Calculated properties

| compound | symmetry | system | theory | remark | result |
|---|---|---|---|---|---|
| tetragonal GaAlSb$_{2}$ | P$\bar{4}$m2, No. 115 | Ta atom occupying an Al lattice site (TaAl), chemically ordered alloy | r2SCAN+rVV10 with HSE06 band edges | - | most positive thermodynamically stable charge state 1 e; lowest thermodynamically stable charge state 0.00 e |
| tetragonal MgZnSe$_{2}$ | P$\bar{4}$m2, No. 115 | Cu atom occupying a Mg lattice site (CuMg), chemically ordered alloy | DD-RSH-CAM | a charge may not be stable; this method missed its lab check | most positive thermodynamically stable charge state 2 e |
| cristobalite-like GeSe2 | I-42d | Cd on Ge's site | r2SCAN+rVV10 with HSE06 band edges | a further charge may be stable | most positive thermodynamically stable charge state 0.00 e; lowest thermodynamically stable charge state -2 e |
| ferroelectric lithium metaniobate | R3c, No. 161 | Cd atom occupying a Nb lattice site (CdNb) | DD-RSH-CAM | a charge may not be stable; a further charge may be stable | most positive thermodynamically stable charge state 3 e; lowest thermodynamically stable charge state -5 e |
| 2H-molybdenum(IV) telluride | - | Ru in an interstitial position (Ru$_\text{i}$) | DD-RSH-CAM | a lower state may be missing; this method missed its lab check | most positive thermodynamically stable charge state 1 e; lowest thermodynamically stable charge state -1 e |
| monoclinic ScAl$_{7}$N$_{8}$ | Cm, No. 8 | K atom occupying an Al lattice site (KAl), atomically ordered alloy, substitution at the 2a Wyckoff site, 4 neighbouring N atoms, average site–N distance 1.91 Å | r2SCAN with HSE06 band edges | a lower state may be missing; a further charge may be stable | most positive thermodynamically stable charge state 0.00 e; lowest thermodynamically stable charge state -2 e |
| tetragonal ZrSiO$_{4}$ (zirconium(IV) silicate) | I4$_{1}$/amd, No. 141 | W atom occupying a Si lattice site (WSi) | DD-RSH-CAM | a further charge may be stable | most positive thermodynamically stable charge state 2 e |
| orthorhombic MgZnO$_{2}$ | Pmc2$_{1}$, No. 26 | Ru atom occupying a Mg lattice site (RuMg), chemically ordered alloy | HSE06 | a charge may not be stable | most positive thermodynamically stable charge state 3 e |
| tetragonal InAlP$_{2}$ | P$\bar{4}$m2, No. 115 | Ta atom occupying an In lattice site (TaIn) | r2SCAN with HSE06 band edges | - | most positive thermodynamically stable charge state 2 e; lowest thermodynamically stable charge state 0.00 e |
| antimonselite (antimony(III) selenide) | - | Ba atom occupying a Sb lattice site (BaSb), Wyckoff 4c, CN = 6 (Se), d$_{avg}$ = 2.95 Å | r2SCAN+rVV10 with HSE06 band edges | this method missed its lab check | most positive thermodynamically stable charge state 1 e; lowest thermodynamically stable charge state -1 e |
| monoclinic As$_{2}$Se$_{3}$ (arsenic(III) selenide) | C2/m, No. 12 | Co in an interstitial position (Co$_\text{i}$) | HSE06 | a lower state may be missing; this method missed its lab check | most positive thermodynamically stable charge state 2 e |
| rhombohedral barium titanium oxide | - | N atom occupying an O lattice site (NO) | r2SCAN with HSE06 band edges | a further charge may be stable; this method missed its lab check | most positive thermodynamically stable charge state 5 e; lowest thermodynamically stable charge state -1 e |
| B1 lead monoselenide | - | F atom occupying a Se lattice site (FSe) | r2SCAN+rVV10 with HSE06 band edges | a further charge may be stable; this method missed its lab check | most positive thermodynamically stable charge state 1 e; lowest thermodynamically stable charge state 0.00 e |
| cubic Ga$_{3}$AlP$_{4}$ | P$\bar{4}$3m, No. 215 | Zn atom occupying a Ga lattice site (ZnGa), chemically ordered alloy | HSE06 | not checked against measurements | most positive thermodynamically stable charge state 0.00 e; lowest thermodynamically stable charge state -1 e |
| C-type lanthanum(III) oxide | - | Sb atom occupying a La lattice site (SbLa), 8a site, CN = 6 (O), d$_{avg}$ = 2.45 Å | r2SCAN with HSE06 band edges | - | most positive thermodynamically stable charge state 2 e; lowest thermodynamically stable charge state -2 e |
| cubic Al$_{4}$Sb$_{3}$As | P$\bar{4}$3m, No. 215 | Pd in an interstitial position (Pd$_\text{i}$), chemically ordered alloy | r2SCAN+rVV10 with HSE06 band edges | a lower state may be missing | most positive thermodynamically stable charge state 1 e; lowest thermodynamically stable charge state 0.00 e |